First-principles data

Compound & Symmetry & System & Functional & Remark & Result \\
\hline
TaN & P-62m & interstitial Br, Br takes a site of N and pushes that atom out, under 1 bar of Br2, if no compound forms & r²SCAN+rVV10 on rescaled r²SCAN geometries & not checked against measurements; the small cell strains the interstitial, raising its energy & common logarithm of the equilibrium Br-to-host atom ratio in solid solution at 100 °C -126.4; common logarithm of the equilibrium Br-to-host atom ratio in solid solution at 400 °C -72.5; common logarithm of the equilibrium Br-to-host atom ratio in solid solution at 800 °C -47.4 \\
bare W(110) & - & Si atom (bonded to 3 Cl and Si; one of 2 alike) of intact adsorbed Si2Cl6, coverage 0.88 per nm² & PBEsol ΔSCF on r²SCAN+rVV10 geometries & not checked against measurements; at best metastable, as a reacted form is lower & Si 2p3/2 CLS (reference: Si bonded to 3 Cl and Si in Si2Cl6 gas, adsorbate-free surface WF added) -1.72 eV \\
isolated Co atom dissolved in bond-switching-generated amorphous SiO2 of standard density & - & in charge state -1, E_F = (E_VBM + E_CBM)/2, averaged over the most favourable site per cell & PBEsol on r²SCAN geometries & not checked against measurements; the glass is a bond-switching model & solution energy relative to bulk Co 5.64 eV; formation energy with μ_Co set to the energy of an isolated Co atom -0.18 eV \\
V_Ga near the interface of an Al2O3 layer on the As-terminated In0.5Ga0.5As(001) surface & - & 8.4 Å from interface 2 on the In0.5Ga0.5As side, lower As-terminated In0.5Ga0.5As (001) abutting Al2O3, 4×As coordination & HSE06 hybrid DFT & one site in one model; the defect moves or rebonds away from this site & net spin magnetic moment in charge state +1 0.00 μ_B; d(As–As), shortest across the vacancy in the +1 charge state 2.47 Å \\
wurtzite GaN & P63mc, No. 186 & Ag_i, charge +2, spin 1/2, about Cs symmetry, nucleus: Ag with 5 N at 2.07 to 2.45 Å and 5 Ga at 2.35 to 2.57 Å, part of the defect, 2.07 Å from the atom with the most spin & HSE06 hybrid DFT & - & local spin population from Voronoi analysis 0.113 electrons; l = 0 projected spin population in the atom's PAW sphere 0.003 electrons; atomic p spin population ρ_p (PAW sphere) 0.012 electrons; atomic d spin population ρ_d (PAW sphere) 0.079 electrons; atomic f spin population ρ_f (PAW sphere) 0.001 electrons \\
the 180° domain wall on (010) in polar orthorhombic (Pca21) Hf0.964Si0.036O2 & - & with the tetragonal pattern reversed and the polar layers in register, which is locally Pbca, one random arrangement of 168 sites & r²SCAN on r²SCAN+rVV10 geometries & not checked against measurements & E_DW -3 mJ/m²; mean barrier for the wall to move one step, held flat, with oxygen staying in its cation tetrahedron 491 mJ/m² \\
non-crystalline SiO2 of normal mass density from a bond-switching simulation & - & reaction Si-O + H2 → Si-H + H-O of one molecule with one Si-O bond, site selected as typical, Si–O distance 1.62 Å, first shell of 4 O for the attacked Si and 2 Si for the leaving O, Si–O–Si = 127° & rev-vdW-DF2 on r²SCAN+rVV10 geometries & not checked against measurements; the glass is a bond-switching model & encounter complex energy relative to the infinitely separated molecule and glass 0.03 eV \\
Si-Si bond oxidation of SiH3-SiH3 (silicon cluster model) by H2O2 in aqueous solution & - & +6 explicit H2O, 1 M etchant, 1-step oxidation, alternative to the lowest route found & r²SCAN-D4/SMD//B3LYP-D4 & this method missed its lab check & effective activation Gibbs energy at 25 °C (maximum rise above the lowest preceding minimum, reactants included) 75.2 kJ/mol \\